Simulation summary

DFT (r2SCAN) gives Hf4MoZn3 (P4/mmm) (remark: metallic, and in good metals electrons carry most of the heat) a K/G of 2.18, a longitudinal elastic wave velocity (vl) of 4.23 km s⁻¹, a vt of 2.26 km s⁻¹, a mean sound velocity vm of 2.52 km s⁻¹, a Debye temp. of 287 K and a minimum phonon thermal conductivity of 0.71 W m⁻¹ K⁻¹.
DFT (r2SCAN) predicts that Mg3Au2Al (Immm) (remark: metallic, and in good metals electrons carry most of the heat) has a K/G of 2.54, a longitudinal elastic wave velocity (vl) of 3.98 km s⁻¹, a vt of 2.02 km s⁻¹, a mean sound velocity vm of 2.27 km s⁻¹, a Debye temp. of 252 K and a minimum phonon thermal conductivity of 0.62 W m⁻¹ K⁻¹.
r²SCAN+rVV10 predicts that C4H4AgN3O2 (Pca21, no. 29) has a K/G of 3.12, a longitudinal elastic wave velocity (vl) of 3.72 km s⁻¹, a vt of 1.76 km s⁻¹, a mean sound velocity vm of 1.98 km s⁻¹, a Debye temp. of 273 K and a minimum phonon thermal conductivity of 0.86 W m⁻¹ K⁻¹.
DFT (r2SCAN) predicts that La2ScRh4P3 (P-4m2) (remark: metallic, and in good metals electrons carry most of the heat) has a K/G of 2.80, a longitudinal elastic wave velocity (vl) of 5.23 km s⁻¹, a vt of 2.57 km s⁻¹, a mean sound velocity vm of 2.89 km s⁻¹, a Debye temp. of 330 K and a minimum phonon thermal conductivity of 0.85 W m⁻¹ K⁻¹.
r²SCAN+U gives B4BiMn3O12 (C2, no. 5) a K/G of 2.53, a longitudinal elastic wave velocity (vl) of 6.76 km s⁻¹, a vt of 3.44 km s⁻¹, a mean sound velocity vm of 3.86 km s⁻¹, a Debye temp. of 528 K and a minimum phonon thermal conductivity of 1.6 W m⁻¹ K⁻¹.
DFT (r2SCAN) gives MoNi6Sb (Pmm2) (remark: metallic, and in good metals electrons carry most of the heat) a K/G of 2.89, a longitudinal elastic wave velocity (vl) of 5.70 km s⁻¹, a vt of 2.77 km s⁻¹, a mean sound velocity vm of 3.11 km s⁻¹, a Debye temp. of 405 K and a minimum phonon thermal conductivity of 1.2 W m⁻¹ K⁻¹.
DFT (r2SCAN) predicts that FeCoPd4 intermetallic (P4/mmm, no. 123) (remark: metallic, and in good metals electrons carry most of the heat) has a K/G of 2.65, a longitudinal elastic wave velocity (vl) of 4.94 km s⁻¹, a vt of 2.47 km s⁻¹, a mean sound velocity vm of 2.77 km s⁻¹, a Debye temp. of 343 K and a minimum phonon thermal conductivity of 0.95 W m⁻¹ K⁻¹.
DFT (r2SCAN) predicts that Hf3Pd4P3 (hafnium palladium phosphide) (Pnma, no. 62) (remark: metallic, and in good metals electrons carry most of the heat) has a K/G of 2.51, a longitudinal elastic wave velocity (vl) of 5.00 km s⁻¹, a vt of 2.55 km s⁻¹, a mean sound velocity vm of 2.86 km s⁻¹, a Debye temp. of 341 K and a minimum phonon thermal conductivity of 0.90 W m⁻¹ K⁻¹.